| Formula | Space group | System | Theory | Remark | Result |
|---|---|---|---|---|---|
| lone Ni adatom at a step of Al(100) whose edge runs along a close-packed row | - | - | PBEsol | the same calculation in r2SCAN+rVV10 missed its lab check on metal adatoms; the adatom is metastable, as it's lower once it enters or rearranges the surface | adsorption energy at the step's foot, from the free atom (negative if bound) -5.894 eV |
| rutile (TiO2) | - | mercury substituting for titanium (Hg_{Ti}), spin magnetic moments of 0 and 1 μB in charge states 0 and -1, respectively, metastable in charge state -1 | HISS | one charge is never the lowest (negative U); depends on the cell's size; such values missed their lab check | effective phonon energy (charge 0, along the 0/-1 configuration coordinate) 63 meV; relaxation energy (charge -1, from the geometry of charge 0) 0.96 eV; Huang Rhys factor (charge -1, from the geometry of charge 0) 15; effective phonon energy (charge -1, along the 0/-1 configuration coordinate) 60 meV |
| wurtzite BeO | - | lithium substituting for beryllium (Li_{Be}), spin state with total moment 1 μB for defect charge 0 and 0 μB for defect charge -1 | HISS | such values missed their lab check | effective phonon energy (charge 0, along the 0/-1 configuration coordinate) 83 meV; relaxation energy (charge -1, from the geometry of charge 0) 1.73 eV; Huang Rhys factor (charge -1, from the geometry of charge 0) 16; effective phonon energy (charge -1, along the 0/-1 configuration coordinate) 101 meV; emission width at 0 K (electron capture at charge 0) 0.98 eV |
| zinc-blende AlAs | F-43m | vacancy of As next to interstitial H, charge 0, C2v symmetry, local vibrational mode: the 2nd highest of 7, a bend or wag of H across its bonds to Al and Al | r²SCAN | the cell may be too small; may depend on the cell's size and k-points | isotope shift of the harmonic wavenumber (D in place of the defect's H) -201.7 cm-1; harmonic H/D wavenumber ratio (D in place of the defect's H) 1.398 |